Computed values

- trigonal ZrTa2S2Se4 (P3m1, no. 156): rev-vdW-DF2 calculated E_gap 0.00 eV
- TaNb4 (C2/m): DFT (LDA) calculated E_gap 0.00 eV
- tetragonal Y2SeO6 (I-42m, no. 121), (110) in-plane biaxial strain of -1%: DFT (LDA) calculated E_gap 3.61 eV
- monoclinic PbSnTe2 (C2/m, no. 12): B1WC calculated E_gap 0.89 eV
- orthorhombic PbNb6O16 (Amm2, no. 38): DFT (r2SCAN) calculated E_gap 2.10 eV
- 2H-gallium monoarsenide, (11-20) in-plane biaxial strain of +1.5%: MN15 calculated E_gap 2.35 eV [experimental value: unstrained GaAs (phase not stated): band gap 1.42 eV (298 K, direct, high purity)]
- rhombohedral Au4In3Sn3Sb2 (R3m, no. 160), under biaxial strain of +1% in the (0001) plane, other dimensions fixed: hybrid DFT (HSE06) calculated E_gap 0.00 eV
- cubic BaPbSc4O8 (F-43m, no. 216): DFT (LDA) calculated E_gap 2.22 eV
- monoclinic C6H5NO3 (P21/m, no. 11): rVV10 calculated E_gap 2.49 eV
- trirutile lithium hexafluorotitanate, (100) in-plane biaxial strain of +2.4%: hybrid DFT (HSE06) (remark: doubtful: the cell may not be fully relaxed) calculated E_gap 6.70 eV
- monoclinic ordered Sc0.3In0.1Ga0.2Al0.4N (C2, no. 5): DFT (r2SCAN) calculated E_gap 2.98 eV
- cubic MnPt15 (Pm-3m, no. 221): LAK calculated E_gap 0.00 eV
- ZrCu2Sn (P63/mmc), -1.2% biaxial strain in the (0001) plane: hybrid DFT (HSE06) calculated E_gap 0.00 eV
- Ti2MoGe2Si4 (C222), +1.5% biaxial strain in the (100) plane, other dimensions held: DFT (r2SCAN) calculated E_gap 0.00 eV
- tetragonal Hf3VFe4 (P4/mmm, no. 123): WC calculated E_gap 0.00 eV
- rhombohedral InAl2B2As5 (R3m, no. 160): DFT (r2SCAN) calculated E_gap 0.00 eV
- monoclinic MgGa2SiAs4 (C2, no. 5): evGW0@r²SCAN calculated E_gap 1.42 eV
- cubic BaPdZn3 (Pm-3m, no. 221), pressure: 4 GPa: HSEsol calculated E_gap 0.00 eV
- orthorhombic Co2Pt (Cmcm, no. 63): hybrid DFT (HSE06) calculated E_gap 0.00 eV
- triclinic ordered CuIn0.5Al0.5S0.5Se1.5 (P1, no. 1): WC calculated E_gap 0.36 eV
- Bi2Te3 (P-3m1), -1% biaxial strain in the (0001) plane: PBE0 calculated E_gap 1.74 eV [experimental value: unstrained Bi2Te3 (Sb2Te3 type): band gap 0.13 eV (single crystal, 290 K, indirect, nearly intrinsic crystal, optical transmission)]
- monoclinic AgRhSi2 (P21/m, no. 11): HSEsol calculated E_gap 0.00 eV
- orthorhombic IrSiP (Pmn21, no. 31), (010) in-plane biaxial strain of +0.75%: DFT (r2SCAN) calculated E_gap 0.19 eV
- tetragonal KHBr2 (I4/mcm, no. 140), under +1.5% shear between [001] and [100]: optB88-vdW calculated E_gap 4.89 eV